Computed values

amorphous InGaZnO4, O atom (bonded to 3 In; 3.89 Å from the defect) at an O vacancy (charge +2; the missing O was bonded to 1 In, 1 Ga and 2 Zn; nearest metals Zn at 2.2 Å, Zn at 2.4 Å, Ga at 2.5 Å, In at 2.6 Å and Ga at 3.5 Å); DFT-r2SCAN (remark: such values missed their lab check; a learned potential made the glass); C_Q (e²qQ/h) of ¹⁷O 4.27 MHz; EFG tensor asymmetry 0.77
amorphous In-Zn mixed oxide with a molar In-to-Zn ratio of 1:2, O atom (neighbours Zn at 1.93 Å (which has 4 O), Zn at 1.96 Å (4 O), In at 2.17 Å (6 O), In at 2.35 Å (6 O)), defect-free, quenched sample 3; LAK ΔSCF on r²SCAN geometries (remark: not checked against measurements; a learned potential made the glass); O 1s BE shift vs. mean O BE of the defect-free film -0.15 eV
paratellurite (TeO₂), platinum incorporated on the tellurium sublattice; DFT-r2SCAN (remark: this charge state isn't settled); r_min(Pt–O), charge state q = +3 1.92 angstrom; distance of the Pt atom from the lattice site, charge +3 0.79 angstrom; r_min(Pt–O), charge state q = +1 1.84 angstrom; distance of the Pt atom from the lattice site, charge +1 0.42 angstrom; r_min(Pt–O), charge state q = 0 1.86 angstrom; distance of the Pt atom from the lattice site, charge 0 0.50 angstrom
monoclinic HfO2 (space group P21/c), Cu on Hf's site, charge -2, 1 unpaired electron, Cu relaxed off the site, no free-carrier scattering, 1e20 defects/cm³, 300 K, relaxation-time approximation; r²SCAN + T-matrix and Boltzmann transport (remark: this method missed its lab check on dopants that give free carriers; the defect's scattering is probably a little low; leaves out scattering by the defect's spin or reorientation; the host's anharmonic force constants fit less well than usual); frequency below which phonons carry 50% of the heat 2.1 THz; MFP below which phonons contribute 50% of the lattice thermal conductivity 34 nm
interstitial Cl in amorphous In-Ga-Zn oxide (In:Ga:Zn = 1:4:1), Fermi level at the conduction band minimum, against ½Cl2; HSE06 (relaxed in HSE06) (remark: a learned potential made the glass; not checked against measurements); standard deviation of the defect formation energy across sites (q = -1) 0.55 eV
adsorbed Al(CH₃)₃ on CoAl(110) (mixed Al/Co termination, CO precoverage 6.6 nm⁻²), 0.91 nm² cell; RPBE//rev-vdW-DF2 (remark: the same calculation in rev-vdW-DF2 missed its lab check on clean surfaces; an adsorbed state may be short-lived); E_ads (negative if bound) 0.56 eV
diffusion of the O self-interstitial along the Σ13 (510)[001] symmetric tilt grain boundary in rock-salt MgO, charge -2; DFT-HSE06 (remark: the same calculation in r2SCAN missed its lab check; no finite-size charge correction); activation energy for migration along [001] 0.50 eV
wurtzite ZnO with Li on 4.17% of the cation sites and Y on 4.17% of the cation sites, stress-free, one quasi-random Zn44Li2Y2O48 cell, uniform polarization reversal through the layered hexagonal structure; DFT-r2SCAN (remark: not checked against measurements); activation barrier for ferroelectric switching 96.8 meV per formula unit; energy of the switched state referenced to the as-built state, dopants staying on the same sites -0.3 meV per formula unit; ferroelectric polarization P_s along c, half of the total reversal 2P_s 81.1 μC/cm2
fluorinated bixbyite In2O3(111), with 10.1 F per nm², etch step *InF3 + HF(g) → *InF3-F + H (on 1 O) (HF splitting its H-F bond), at a site with one In that starts bonded to O at 2.09, O at 2.17, O at 2.29, F at 2.11, F at 2.16 and F at 2.24 Å, 1.78 nm² cell; r²SCAN+rVV10 (remark: the surface has many forms, and lower ones may exist; so low a frequency is only rough); TS imaginary frequency (lower bound) 94 cm-1
beryllium-doped ZrO₂, antipolar orthorhombic phase (Pbca), 3.12% of cation sites doped, 1.56% of oxygen sites vacant as compensation, clamped to the polar phase's (111) plane at +2% biaxial strain, in its own lowest orientation, one quasi-random Zr31BeO63 cell; DFT (LDA) (remark: not checked against measurements); ΔE relative to the polar Pca2_1 film 11.0 meV per formula unit
hexagonal La₂O₃, carbon incorporated on the oxygen sublattice, net spin 1 μB at charge +5 and 0 μB at charge +4, in a metastable form at charge +4; r²SCAN + one-dimensional multiphonon theory with HSE06 coupling (remark: one charge is never the lowest (negative U); an unsure charge correction; other routes probably dominate; such values missed their lab check badly, and real capture can be far faster); direct multiphonon electron capture cross-section at room temperature, charge state +5 7.9e-17 cm²
HfS2 (P-3m1) with Re on 2.08% of the Hf sites (3.1×10²⁰ cm⁻³), bulk layered crystal, periodic array of neutral dopants, at the undoped r2SCAN+rVV10 lattice, no spin-orbit coupling; TASK on r²SCAN+rVV10 geometries (remark: not checked against measurements); shift upon doping of the lowest component of the split minority-spin CBM -0.113 eV; spectral weight carried by the lowest level split from the bottom of the conduction band, for minority spin 52 %; energy of the second-lowest minority-spin CBM-derived level relative to the undoped CBM 0.056 eV; minority-spin spectral weight of the second-lowest level of the split conduction band edge 42 %